DFT results

Within HISS, an O vacancy in the near-interface region of crystalline monoclinic HfO$_{2}$(001) on amorphous SiO$_{2}$ (3.5 Å into the monoclinic HfO2 from interface 2, at a site bonded to 3 Hf, Fermi level at the VBM of monoclinic HfO2, against O2 molecules) (remark: one site in one model; a nearby site is lower; a lower state of another sort isn't counted; not checked against measurements) is found to have a defect formation energy in charge state +1 of 2.15 eV. MoCl5 adsorbed on a full inhibitor layer of butanethiol (bound by BuSH + OH* → C4H9S* + H2O; 2.7 per nm²) on OH-terminated amorphous TiO$_{2}$ (4.1 OH nm⁻²) (supercell area of 1.46 nm²) was studied in transition-state theory on optB88-vdW//r2SCAN+rVV10 (remark: not checked against measurements; one patch of a glass that a learned potential made; with estimated vibrations), where its molecular desorption activation energy from the local Arrhenius slope at 400 °C equals 1.59 eV, its base-10 logarithm of the rate constant for desorption of the intact molecule in s⁻¹ at 250 °C equals 3.3, its base-10 logarithm of the rate constant for desorption of the intact molecule in s⁻¹ at 400 °C equals 6.7 and its base-10 logarithm of the rate constant for desorption of the intact molecule in s⁻¹ at 550 °C equals 8.8. Sb on Sn's site next to Zn on Sn's site in rutile SnO2 [P42/mnm] (charge -1, atom: Zn with 6 O at 2.07 to 2.18 Å, part of the defect) was studied in r2SCAN ΔSCF (remark: such values missed their lab check, which had only other elements), where its Zn 2p core-level binding energy shift relative to substitutional Zn on the Sn site in charge state -2 equals 0.56 eV, its initial-state component of the Zn 2p XPS chemical shift, referenced to zinc substituting for tin in the -2 charge state equals 0.55 eV and its Zn 2p XPS shift due to final-state effects (referenced to zinc substituting for tin in the -2 charge state) equals 0.01 eV. the aqueous equilibrium [Rh(OH)3(H2O)3] ⇌ [Rh(OH)4(H2O)2]⁻ + H⁺ was studied in PBE0-D3(BJ)/SMD//B3LYP-D4 with no outer waters and a literature proton hydration energy (remark: the same calculation in ωB97M-V/SMD missed its lab check; the method's mean absolute error on like measurements is 4.1 log units), where its pK_a at 25 °C equals 12.6. Within r2SCAN+rVV10//rev-vdW-DF2, the SiFI2 adsorbate on the Ni/Si-terminated NiSi(111) facet (remark: the same calculation in rev-vdW-DF2 missed its lab check) is found to have a formation energy ΔE$_{f}$ with respect to gaseous HF, SiH$_{4}$, HI and H$_{2}$ of -4.22 eV. the asymmetric 52.2° grain boundary (5 -11 3)/(-5 -9 7) (Σ31) in fcc Cu was studied in r2SCAN + Landauer transport (remark: this method missed its lab check), where its resistance-area product equals 0.192 fΩ m², its mean electron reflection probability for incidence from the (5 $\bar{1}$1 3) grain equals 18.5 %, its mean electron reflection probability for incidence from the ($\bar{5}$ $\bar{9}$ 7) grain equals 17.2 % and its area-normalised Landauer conductance, G/A equals 0.9317 ×10¹⁵ S/m². Within HSE06 (relaxed in HSE06), hydrogen interstitial (H_i) in amorphous In-Ga oxide with In:Ga = 3:1 (180-atom cell, configuration 6) (remark: a learned potential made the glass; the activation energy is too high, to judge by measurements) is found to have an E$_{m}$ (long-range, from the deepest site), q = +1 of 1.02 eV. a polar tetragonal (P4mm) BaTiO$_{3}$(001) slab between the (001) faces of two short-circuited gold electrodes (17 cation planes thick, ending in TiO2, fcc Au strained to fit the film, abrupt single-domain model, at the interface that the polarization points away from) was studied in r2SCAN+rVV10 (remark: not checked against measurements), where its 2D density of Ti(film)···Au(electrode) close contacts equals 25.4 per nm², its shortest contact distance between film Ti and electrode Au atoms equals 3.23 angstrom and its mean contact distance d(Ti_film–Au_electrode) equals 3.23 angstrom.